Calculated properties

Compound & Space group & System & Theory & Remark & Result \\
\hline
N_O in a-Ga2O3 & - & at an O site originally bonded to Ga at 1.82 Å, Ga at 1.91 Å, Ga at 1.95 Å & DFT-r2SCAN & a learned potential made the glass; not checked against measurements, and a related check on crystals missed; one site in one model & V_O filling energy per ½N2 (charge 0 vacant, -1 occupied, εF at the CBM, negative if energy is released) -0.03 eV; V_O filling energy per ½N2 (charge +2 vacant, -1 occupied, εF at the CBM, negative if energy is released) -0.38 eV \\
palladium (Pd) & Fm-3m & Cd impurity on the (111) surface, unreconstructed, with the A step (close-packed, with a square microfacet), on the vicinal (557) surface with terraces 13.4 Å wide, one Cd per 8.2 Å of step, relative to Cd in place of a top-layer Pd atom in the terrace's middle & r²SCAN+rVV10 on rescaled PBEsol geometries & not checked against measurements; run without spin, though the metal is nearly magnetic & relative energy of the solute on a step-edge Pd lattice site -0.08 eV; site energy for substitution of a top-layer Pd atom at the foot of the step 0.13 eV; site energy of the solute adsorbed at the step, with a bulk reservoir for the extra palladium atom 0.11 eV; energy of the terrace adatom site, with the extra Pd atom at its bulk chemical potential 0.84 eV \\